First-principles data

compound, symmetry, system, functional, remark, result, measured
(1 0 0)-oriented silicon dioxide surface, #4, 4.4 Å film, PBEsol, -, surface energy per unit area 0.6 J m-2, "SiO2 (amorphous): mean surface energy = 0.26 J/m² (296 K, total surface energy (enthalpy), heat of solution)"
MoNbS₈W₂, #187, "S_W[0], 36-atom cell", GFN1-xTB (tight binding), doubtful: it relaxed to a cell whose proportions differ from the given one's by over 8%, average DOS within approximately ±0.4 eV of the Fermi level 0.358 states/eV per atom, -
orthorhombic OsB2, Pmmn, "neutral B vacancy, 24-atom cell, B-rich", LAK, doubtful: it includes the strain energy of another functional's geometry, formation energy 0.9 eV, -
MgMo₂O₁₀P₂, #1, -, PBE, -, largest single-site spin moment (m_max) 0.960 μ_B, -
HfTiN, Pmn21, "neutral Hf vacancy, 24-atom cell", PBEsol, -, average DOS within approximately ±0.4 eV of the Fermi level 0.616 states/eV per atom, -
(1 1 0)-oriented fluorite-type scandium dihydride surface, #225, 8.4 Å film, LDA, doubtful: it includes the strain energy of another functional's geometry, surface energy per unit area 1.6 J m-2, -
(112̄0)-oriented ordered Mg₀.₅Zn₀.₅O surface, #187, 5.3 Å film, PBE, -, electron affinity 3.6 eV, -
L12 Pt3Mn, Pm-3m, "(111) surface, 4.5 Å film", MACE-MPA-0 (machine-learned potential), -, surface energy per unit area 1.6 J m-2, -
Ni₃Pt₄, #8, -, r²SCAN, doubtful: it includes the strain energy of another functional's geometry, formation energy per atom -0.1 eV per atom, -
CdPbO2, P21/m, "(010) surface, 6.0 Å film", HSE06@PBE, -, calculated VBM–CBM gap 3.1 eV, -
Heusler GeMnRh₂, #225, -, PBE, -, average DOS within approximately ±0.2 eV of the Fermi level 0.505 states/eV per atom; Fermi-surface average of vF 3.918 10⁵ m/s; spin polarization ratio near the Fermi energy 8.60 %; largest single-site spin moment (m_max) 3.587 μ_B, -
CoF₆K₂Na, #216, -, PBE+U, doubtful: it includes the strain energy of another functional's geometry, energy relative to the composition-weighted average of K₃CoF₆ and Na₃CoF₆ in their Fm3̄m forms 55.15 meV per atom, -